DFT results

DD-RSH-CAM run on CdLi2STe (P3m1), +3% (0001) biaxial strain finished: calculated band gap = 2.72 eV
LDA run on ordered Hg0.75Zn0.25Te (R3m) finished: bulk modulus B = 54 GPa
r2SCAN run on Sn2CdS3 (I4/mmm), I4mm order finished: lattice parameter a = 4.075 Å, c-axis length = 17.17 Å, calculated density = 5.195 g/cm3, average nearest-neighbor distance = 2.645 Å
LDA run on NbRuCo4 (F-43m), +1.5% biaxial strain in the (111) plane finished: density of electronic states g(E) within roughly 0.2 eV on either side of the Fermi level = 1.651 states/eV per atom, spin polarisation near the Fermi level = -33.08 %, largest atomic spin magnetic moment = 1.022 Bohr magnetons